DFT results

[r2SCAN] amorphous form of In2O3, O atom (bonded to 4 In; 3.93 Å from the defect) at interstitial H (charge -1; as a hydroxyl; nearest metals In at 2.6 Å, In at 2.7 Å, In at 2.8 Å, In at 2.9 Å and In at 3.0 Å) (remark: such values missed their lab check; a learned potential made the glass; metals trap two of the electrons, and in HSE06 such forms are almost never as stable as charge +1; includes a lasting rearrangement of the glass): C_Q (e²qQ/h) of ¹⁷O = 2.75 MHz, EFG asymmetry parameter η = 0.72
[harmonic transition-state theory on optB88-vdW//rev-vdW-DF2] reaction C2* → 2 C* on Ni/Si-terminated NiSi(010) (axes b < a < c) (remark: the same calculation in rev-vdW-DF2 missed its lab check on barriers; the surface itself rearranges): 200 °C forward rate constant, log10(k/s⁻¹) = -1.7, 300 °C forward rate constant, log10(k/s⁻¹) = 0.8, 400 °C forward rate constant, log10(k/s⁻¹) = 2.6, log10 k_b (s⁻¹ per site, unit coverages) at 300 °C = 1.0
[ωB97X-D3(BJ)] bimolecular gas-phase exchange HfCl4 + BH3 → HfHCl3 + BH2Cl: entropy change of the reaction at 298 K and 1 bar = 27.7 J/(mol K), ΔZPE of reaction = 0.0 kJ mol⁻¹
[r2SCAN+rVV10] a-TiO2 with an OH site density of 4.1 sites/nm², reaction MoO2Br2 → MoO2Br* + Br*, 1.46 nm² cell (remark: this method missed its lab check on barriers; one patch of a glass that a learned potential made; the saddle may be that of another motion): barrier height measured from the adsorbed state = 0.40 eV, transition-state energy relative to the separated reactants = -1.00 eV
[r2SCAN-D4//ωB97X-D3(BJ)] the gas-phase dissociative electron attachment e⁻ + AlH2(iBu) → AlH2 + iBu⁻ (remark: not checked against measurements): thermodynamic threshold energy at 0 K = 3.10 eV
[ωB97M(2)//PBE0-D3(BJ)] gas-phase reaction RuF6 + SiH4 → RuHF5 + SiH3F (remark: not checked against measurements; a species has a lower, rearranged form): enthalpy of reaction at 298 K = -135.5 kJ mol⁻¹
[r2SCAN] a-In–Ga–Zn–O with cation ratio In:Ga:Zn = 5:1:3, In atom (bonded to 5 O; 2.89 Å from the defect) at interstitial H (charge +1; as a hydroxyl; nearest metals Zn at 2.3 Å, In at 2.6 Å, In at 2.7 Å, In at 2.8 Å and In at 2.9 Å) (remark: not checked against measurements; a learned potential made the glass; without the cell's charged background, about 0.2 eV higher per unit of positive charge; with the core hole its sign may differ): initial-state contribution to the In 1s binding energy shift from the average over In atoms in the defect-free film = -0.28 eV, change in the atom's initial-state In 1s binding energy on introducing the defect = -0.04 eV
[r2SCAN+rVV10//rev-vdW-DF2] reaction Co(acac)3(g) + 13/2 SiH2Cl2(g) → CoSi2(s) + 9/2 SiCl2(g) + 9/2 C2H2(g) + 6 CO(g) + 21/2 H2(g) + 4 HCl(g), acac: acetylacetonate (remark: this method missed its lab check, putting depositions too far uphill): reaction energy (electronic) = 32.41 eV, ΔG at 200 °C with each gas at 1 bar = 14.71 eV, ΔG at 300 °C with each gas at 1 bar = 11.57 eV, ΔG at 400 °C with each gas at 1 bar = 8.42 eV
[LAK on r2SCAN geometries] non-crystalline Ga-Zn oxide of metal composition Ga:Zn = 5:1, Ga atom (neighbours O at 1.86, 1.87, 1.91 and 1.91 Å; nearest metal Ga at 2.84 Å; 1.83 Å from the defect) at an O vacancy (charge +1; the missing O was bonded to 3 Ga; nearest metals Ga at 1.7 Å, Ga at 1.8 Å, Ga at 2.3 Å, Ga at 3.4 Å and Ga at 3.4 Å) (remark: a learned potential made the glass; this form is never the stable one in HSE06): s-orbital spin population in the atom's PAW sphere = 0.016 electrons, spin-up minus spin-down p occupancy of the atom's PAW sphere = 0.028 electrons, l = 2 spin population in the atom's PAW augmentation sphere = 0.016 electrons
[r2SCAN-D4//ωB97X-D3(BJ)] gas-phase ion-pair dissociation e⁻ + SiHBr2 → SiHBr⁺ + Br⁻ + e⁻ (remark: not checked against measurements): thermodynamic threshold energy at 0 K = 8.43 eV
[harmonic transition-state theory on optB88-vdW//rev-vdW-DF2] CH3CHCH2(ads) → CH2CHCH2(ads) + H(ads) on RhAl(110) with mixed Al/Rh termination (remark: the same calculation in rev-vdW-DF2 missed its lab check on barriers): 200 °C forward rate constant, log10(k/s⁻¹) = 5.7, 300 °C forward rate constant, log10(k/s⁻¹) = 6.9, 400 °C forward rate constant, log10(k/s⁻¹) = 7.8, log10 k_b (s⁻¹ per site, unit coverages) at 300 °C = 5.9, log10 of the reactive sticking coefficient at 300 °C = -2.1
[r2SCAN] boron impurity at the Σ5 (210)[001] symmetric tilt boundary in fcc copper, interstitial, 1.17 solute atoms per nm²: nearest-neighbor B-Cu distance (shortest) = 2.09 Å, Bader-analysis charge state of the boron solute (negative = electrons gained) = -0.35 e, normal expansion relative to the clean grain boundary = 0.07 Å
[LAK on r2SCAN geometries] InGaZnO4 in a low-density amorphous state at 5.53 g/cm³, Zn atom (bonded to 4 O; 2.76 Å from the defect) at interstitial H (charge -1; as a hydroxyl; nearest metals Ga at 2.6 Å, Ga at 2.7 Å, Zn at 2.8 Å, In at 2.9 Å and In at 3.0 Å) (remark: such values missed their lab check; a learned potential made the glass; metals trap two of the electrons, and in HSE06 such forms are almost never as stable as charge +1; includes a lasting rearrangement of the glass): C_Q (e²qQ/h) of ⁶⁷Zn = -25.1 MHz
[LDA] wurtzite GaN with Mg on 25% of the cation sites and Ta on 12.5% of the cation sites, stress-free, one quasi-random Ga30Mg12Ta6N48 cell (remark: not checked against measurements): squared thickness-mode coupling factor k_t² = 6.1 %
[r2SCAN] beta-Si3N4, Al_Si–H_i pair, charge 0, C1 symmetry, atom: the defect's H, with 1 N as neighbours: Einstein frequency along the stiffest axis (all other atoms fixed) = 2612 cm-1, middle principal Einstein frequency of the atom with the rest of the lattice held fixed = 1349 cm-1, lowest principal Einstein frequency of the atom with the rest of the lattice held fixed = 1203 cm-1
[r2SCAN with HSE06 band edges + a polaron self-interaction correction] monoclinic ZrO2 (space group P21/c, No. 14), point defect La_Zr, in the growth that favours it most, with chemical potentials relative to the elements of -8 eV for La and -9.04 eV for Zr (remark: not checked against measurements): formation energy (charge 0, Fermi level at VBM) = 2.86 eV